Formula, Space group, Theory, Result
WTaCN, Pmn2_1, revPBE, density of states within about 0.2 eV of the Fermi level 0.088 states/eV per atom
Ni2SSe, R-3m, TPSS, density of states within about 0.2 eV of the Fermi level 0.646 states/eV per atom; mean Fermi velocity 4.976 10⁵ m/s
Si3C2Ge, I-4m2, vdW-DF, density of states within about 0.2 eV of the Fermi level 0.193 states/eV per atom
CoNiSi4, P4/mmm, DFT-LDA, density of states within about 0.2 eV of the Fermi level 0.174 states/eV per atom